Simulation summary

Crystal; Space group; Case; Theory; Remark; Theoretical lowest direct band-gap energy E_dir [eV]
SrMgO₂; P4/nmm, No. 129; in the BaMgO₂ lattice; HSE06; -; 4.346
Hg₂Zn₃SeTe₄; R3m, No. 160; -; r2SCAN; doubtful: the gap is so narrow that the bands may be crossed or inverted; 0.045